Calculations on a V$_{B}$ center in hexagonal BaZn(BO$_3$)F (P$\bar{6}$) (under the most favorable growth conditions for the defect) with r2SCAN with HSE06 band edges (remark: further charges may be stable) yield a defect formation energy at mid-gap of 4.63 eV.